{"formula": "HgNb2O6", "sg": "C2/m, No. 12", "xc": "AFQMC on cohesion (against r2SCAN)", "auxiliary-field quantum Monte Carlo correction to the cohesive energy [eV/atom]": 0.05}
{"formula": "WN2", "sg": "P6422", "xc": "AFQMC on cohesion (against r2SCAN)", "auxiliary-field quantum Monte Carlo correction to the cohesive energy [eV/atom]": 0.07}
{"formula": "thortveitite-type In2Ge2O7", "sg": "C2/m, No. 12", "xc": "AFQMC on cohesion (against r2SCAN)", "auxiliary-field quantum Monte Carlo correction to the cohesive energy [eV/atom]": 0.04}
{"formula": "BaBe2N2", "sg": "I4/mcm", "xc": "AFQMC on cohesion (against r2SCAN+rVV10)", "auxiliary-field quantum Monte Carlo correction to the cohesive energy [eV/atom]": -0.24}